Computed values

CaAgFeF6 (P42nm) by r2SCAN+U and HSE06 -> longitudinal e_max 0.11 C/m2, maximum longitudinal piezoelectric strain constant 1.9 pC/N, maximum piezoelectric strain constant in shear 2.5 pC/N, hydrostatic d coefficient magnitude 0.3 pC/N, maximum longitudinal piezoelectric voltage coefficient g_33* 34.4 mV m/N, largest electromechanical coupling k_t² 0.2 %
HfSrGe2O7 (C2) by r2SCAN -> longitudinal e_max 0.83 C/m2, maximum longitudinal piezoelectric strain constant 6.2 pC/N, maximum piezoelectric strain constant in shear 12.4 pC/N, hydrostatic d coefficient magnitude 3.0 pC/N, maximum longitudinal piezoelectric voltage coefficient g_33* 55.5 mV m/N, largest electromechanical coupling k_t² 3.3 %
RhPSe (P213) by r2SCAN -> longitudinal e_max 0.18 C/m2, maximum longitudinal piezoelectric strain constant 1.1 pC/N, maximum piezoelectric strain constant in shear 1.8 pC/N, hydrostatic d coefficient magnitude 0.0 pC/N, maximum longitudinal piezoelectric voltage coefficient g_33* 5.9 mV m/N, largest electromechanical coupling k_t² 0.1 %
Nb3Sb2Te5 (I-43m) by r2SCAN -> longitudinal e_max 0.06 C/m2, maximum longitudinal piezoelectric strain constant 0.4 pC/N, maximum piezoelectric strain constant in shear 0.7 pC/N, hydrostatic d coefficient magnitude 0.0 pC/N, maximum longitudinal piezoelectric voltage coefficient g_33* 1.8 mV m/N, largest electromechanical coupling k_t² 0.0 %
AgTaP4O13 (P212121) by r2SCAN -> longitudinal e_max 0.11 C/m2, maximum longitudinal piezoelectric strain constant 2.3 pC/N, maximum piezoelectric strain constant in shear 7.4 pC/N, hydrostatic d coefficient magnitude 0.0 pC/N, maximum longitudinal piezoelectric voltage coefficient g_33* 30.8 mV m/N, largest electromechanical coupling k_t² 0.2 %
ordered Ba0.5Sr0.5Si2O2N2 (P1) by r2SCAN -> longitudinal e_max 0.33 C/m2, maximum longitudinal piezoelectric strain constant 6.8 pC/N, maximum piezoelectric strain constant in shear 11.5 pC/N, hydrostatic d coefficient magnitude 2.9 pC/N, maximum longitudinal piezoelectric voltage coefficient g_33* 65.1 mV m/N, largest electromechanical coupling k_t² 0.8 %
BaHgS2 (Pmc21) by r2SCAN+rVV10 and r2SCAN -> longitudinal e_max 0.52 C/m2, maximum longitudinal piezoelectric strain constant 13.2 pC/N, maximum piezoelectric strain constant in shear 26.7 pC/N, hydrostatic d coefficient magnitude 4.4 pC/N, maximum longitudinal piezoelectric voltage coefficient g_33* 90.4 mV m/N, largest electromechanical coupling k_t² 3.0 %
MgBe2Se3 (magnesium beryllium selenide) (Cc) by r2SCAN -> longitudinal e_max 0.08 C/m2, maximum longitudinal piezoelectric strain constant 1.1 pC/N, maximum piezoelectric strain constant in shear 1.8 pC/N, hydrostatic d coefficient magnitude 0.4 pC/N, maximum longitudinal piezoelectric voltage coefficient g_33* 16.0 mV m/N, largest electromechanical coupling k_t² 0.1 %
Tl3AsS3 (R3m) by r2SCAN+rVV10 and r2SCAN -> longitudinal e_max 0.69 C/m2, maximum longitudinal piezoelectric strain constant 24.4 pC/N, maximum piezoelectric strain constant in shear 37.9 pC/N, hydrostatic d coefficient magnitude 14.1 pC/N, maximum longitudinal piezoelectric voltage coefficient g_33* 132 mV m/N, largest electromechanical coupling k_t² 7.1 %
AlNb3(PO4)6 (R3) by r2SCAN -> longitudinal e_max 0.11 C/m2, maximum longitudinal piezoelectric strain constant 2.3 pC/N, maximum piezoelectric strain constant in shear 2.7 pC/N, hydrostatic d coefficient magnitude 1.4 pC/N, maximum longitudinal piezoelectric voltage coefficient g_33* 25.4 mV m/N, largest electromechanical coupling k_t² 0.2 %
AlCu2BSe4 (I-4) by r2SCAN -> longitudinal e_max 0.09 C/m2, maximum longitudinal piezoelectric strain constant 1.1 pC/N, maximum piezoelectric strain constant in shear 3.8 pC/N, hydrostatic d coefficient magnitude 0.0 pC/N, maximum longitudinal piezoelectric voltage coefficient g_33* 13.2 mV m/N, largest electromechanical coupling k_t² 0.1 %
brownmillerite-type In2Sr2O5 by r2SCAN -> longitudinal e_max 0.94 C/m2, maximum longitudinal piezoelectric strain constant 9.5 pC/N, maximum piezoelectric strain constant in shear 15.2 pC/N, hydrostatic d coefficient magnitude 0.1 pC/N, maximum longitudinal piezoelectric voltage coefficient g_33* 61.5 mV m/N, largest electromechanical coupling k_t² 3.5 %
ordered Mg0.2Hg0.8S (I-4m2) by r2SCAN+rVV10 and r2SCAN -> longitudinal e_max 0.73 C/m2, maximum longitudinal piezoelectric strain constant 16.9 pC/N, maximum piezoelectric strain constant in shear 30.9 pC/N, hydrostatic d coefficient magnitude 0.0 pC/N, maximum longitudinal piezoelectric voltage coefficient g_33* 100 mV m/N, largest electromechanical coupling k_t² 3.8 %
ordered Mg0.25Hg0.25Zn0.5S (I-42m) by r2SCAN -> longitudinal e_max 0.35 C/m2, maximum longitudinal piezoelectric strain constant 5.0 pC/N, maximum piezoelectric strain constant in shear 10.1 pC/N, hydrostatic d coefficient magnitude 0.0 pC/N, maximum longitudinal piezoelectric voltage coefficient g_33* 55.4 mV m/N, largest electromechanical coupling k_t² 1.2 %
Zn4P6ON12 (I-43m) by r2SCAN -> longitudinal e_max 0.11 C/m2, maximum longitudinal piezoelectric strain constant 0.5 pC/N, maximum piezoelectric strain constant in shear 0.9 pC/N, hydrostatic d coefficient magnitude 0.0 pC/N, maximum longitudinal piezoelectric voltage coefficient g_33* 6.6 mV m/N, largest electromechanical coupling k_t² 0.0 %
ZnMo2O7 (zinc molybdenum oxide) (P21) by r2SCAN -> longitudinal e_max 0.26 C/m2, maximum longitudinal piezoelectric strain constant 9.2 pC/N, maximum piezoelectric strain constant in shear 13.5 pC/N, hydrostatic d coefficient magnitude 20.8 pC/N, maximum longitudinal piezoelectric voltage coefficient g_33* 139 mV m/N, largest electromechanical coupling k_t² 3.9 %